compound & space group & case & method & remark & result \\
\hline
interstitial Rh in amorphous GeS$_{2}$ & - & net charge +1, Fermi energy at midgap, cell average over ground-state sites & r2SCAN+rVV10 on r2SCAN geometries & not checked against measurements; a learned potential made the glass; the guest binds to a flaw of the glass in some cells; the glass settled further in some cells & solution energy (against bulk Rh) 0.06 eV; solution energy (against a free Rh atom) -5.73 eV \\
cubic AlIr & Pm$\bar{3}$m & point defect Mn$_{\mathrm{Al}}$ & optB86b-vdW on r2SCAN geometries & not checked against measurements & solution energy (against bulk Mn and bulk Al) 1.13 eV \\
ZrC & Fm-3m & Sn on C's site & RPBE on r2SCAN geometries & not checked against measurements & solution energy (against bulk Sn and diamond) 5.64 eV \\
cubic Al & Fm$\bar{3}$m & Ar trapped at a vacancy, Ar coordination: 12 Al, includes vacancy creation, reference state: gaseous Ar & PBEsol on rescaled r2SCAN geometries & not checked against measurements & solution energy (without zero-point energy) 4.65 eV; solution energy (with zero-point energy from r2SCAN) 4.68 eV \\
NiSi2 & Fm-3m & W on Ni's site & RPBE on r2SCAN geometries & not checked against measurements & solution energy (against bulk W and bulk Ni) 2.10 eV \\
cubic AlRu & Pm$\bar{3}$m & point defect In$_{\mathrm{Ru}}$ & optB86b-vdW on r2SCAN geometries & not checked against measurements & solution energy (against bulk In and bulk Ru) 1.14 eV \\
tetragonal AlTiN$_{2}$ & I4$_{1}$/amd & point defect Cl$_{\mathrm{i}}$, Cl at its most stable position, relative to Cl$_{2}$ gas & PBEsol on rescaled r2SCAN geometries & not checked against measurements; the small cell strains the interstitial, raising its energy & solution energy (without zero-point energy) 7.05 eV; solution energy (with zero-point energy from r2SCAN) 7.09 eV \\
Mo2C & Pbcn & B trapped at a vacancy of Mo, B next to 1 C and 4 Mo, including the vacancy's formation, B taken from α-rhombohedral B, removed Mo referred to the pure element & PBEsol on rescaled r2SCAN geometries & not checked against measurements & solution energy (without zero-point energy) 2.63 eV \\
hexagonal Os & P6$_{3}$/mmc & point defect Na$_{\mathrm{Os}}$ & PBEsol on r2SCAN geometries & not checked against measurements & solution energy (against bulk Na) 3.85 eV \\
hexagonal AlTi$_{2}$C & P6$_{3}$/mmc & point defect Cr$_{\mathrm{Al}}$ & r2SCAN & not checked against measurements & solution energy (against bulk Cr and bulk Al) 1.91 eV \\
Mo3Si & Pm-3n & Ti on Si's site & r2SCAN & not checked against measurements & solution energy (against bulk Ti and bulk Si) 1.25 eV \\
hexagonal ZrB$_{2}$ & P6/mmm & point defect In$_{\mathrm{i}}$ & PBEsol on r2SCAN geometries & not checked against measurements; may not be converged with the cell's size; it pushes an atom of B off its site & solution energy (against bulk In) 11.46 eV \\
amorphous-phase TiSi$_{2}$O$_{6}$ & - & one NH3 molecule, lowest-energy site in one cell, centered 2.26 Å from the nearest atom of the pristine glass, shortest contact H–O 1.79 Å & r2SCAN on r2SCAN+rVV10 geometries & not checked against measurements; a learned potential made the glass; bonds of the glass change & solution energy (from the free gas, negative if bound) -1.45 eV \\
W2C & P-31m & Zr on W's site, rich limits set by the pure elements or spontaneous vacancies, ignoring other compounds & r2SCAN & not checked against measurements & solution energy (W-rich, Zr from bulk Zr) -1.37 eV; solution energy (C-rich, Zr from bulk Zr) -1.41 eV \\
cubic Ni$_{3}$Si & Pm$\bar{3}$m & point defect Al$_{\mathrm{Si}}$, chemical-potential range limited by precipitation of the pure elements or by vacancies forming spontaneously, without other compounds as competing phases & optB86b-vdW on r2SCAN geometries & not checked against measurements & solution energy (Ni-rich, Al from bulk Al) -1.78 eV; solution energy (Si-rich, Al from bulk Al) 0.02 eV \\
cubic AlSc & Pm$\bar{3}$m & S trapped at a vacancy of Sc, S with 7 Sc and 3 Al neighbors, one Al leaving its site to form the antisite Al_Sc, incl. vacancy formation, μ_S from H$_{2}$S consumed and H$_{2}$ released, μ_Sc from pure Sc & r2SCAN & not checked against measurements & solution energy (without zero-point energy) 0.51 eV; solution energy (with zero-point energy) 0.41 eV \\